DFT results

Compound  Theory  Density of states within about 0.4 eV of the Fermi energy [states/eV per atom]
cubic Laves phase ScNi2  rVV10  0.822